Simulation summary

r2SCAN predicts that the (110) face of PtRh in P4/nmm, #129 (7.7 Å thick film) has a mean distance to the nearest neighbour of 2.645 Å, a distance between the film's outermost nuclei of 5.697 Å and a shortest distance between two atoms of 2.603 Å.
HSE06+D3(BJ) gives Rh substituting for As (6-fold site) in As2Se3 in C2/m (1 in 12) (remark: doubtful: it includes the strain energy of another functional's geometry) a substitution energy of -1.56 eV.
PBEsol predicts that KRuO3 in R-3m has an energy of formation of -1.31 eV/atom.
vdW-DF-C09 predicts that TaTiCu3Ga in Amm2 (remark: doubtful: it includes the strain energy of another functional's geometry) has an energy of mixing from Ti2Cu3Ga and Ta2Cu3Ga in the Cmmm structure of 13.28 meV/atom.
PBEsol+D3(BJ) gives Cd₈SeSTe₆ in Pm, #6 a hole mass (harmonic mean over directions) of 0.138 m_e.
TASK gives the (112̄0) face of AuCaSb in P6₃mc, #186 (7.0 Å thick film) an electron affinity of 3.00 eV.
OFR2 gives the (112̄0) face of Al₂NiSr in R3̄m, #166 (12.5 Å thick film) a density of states within about 0.2 eV of the Fermi level of 0.717 states/eV per atom.
HISS gives the (001) surface of Au6In3Sb2 in P21/c (9.8 Å film) (remark: doubtful: the cells may differ in a second way, such as a distortion that only some of them made, so their differences needn't come from the stated change) a work function of 4.61 eV.
r2SCAN+SOC predicts that a substitutional Na impurity at the Zr site (Na(Zr)) in Zn₂AgZr in P4/mmm, #123 (1 in every 8 substituted) (remark: doubtful: it includes the strain energy of another functional's geometry) has a substitution energy of 1.52 eV.
AM05 predicts that MoTi₃ in Fm3̄m, #225 (remark: doubtful) has a volume of 15.8 Å³/atom.
r2SCAN+rVV10 predicts that a substitutional Mn impurity at the Cu site (Mn(Cu)) in CuAg₂Co in Pmm2, #25 (25% Mn doping) has a largest spin moment on one atom of 4.120 μB.
optB88-vdW predicts that a film with its surfaces parallel to the (100) planes of CuSrO₂ (around 9 angstroms thick, outermost copper swapped out for cobalt) has a net moment of 0.17 μB/atom.